cubic InAgMg3 (Pm-3m, no. 221)
functional: DFT-r2SCAN
450 nm reflectance: 82 %
550 nm reflectance: 80 %
633 nm reflectance: 78 %
650 nm reflectance: 78 %

tetragonal Ta2La2O5Se2 (I4/mmm, no. 139)
functional: DFT-r2SCAN
450 nm reflectance: 14 %
550 nm reflectance: 11 %
633 nm reflectance: 8 %
650 nm reflectance: 7 %

tetragonal In9ScY2 (P4/mmm, no. 123)
functional: DFT-r2SCAN
450 nm reflectance: 66 %
550 nm reflectance: 71 %
633 nm reflectance: 72 %
650 nm reflectance: 72 %

orthorhombic GaAgCa (Pnma, no. 62)
functional: DFT-r2SCAN
450 nm reflectance: 65 %
550 nm reflectance: 64 %
633 nm reflectance: 58 %
650 nm reflectance: 58 %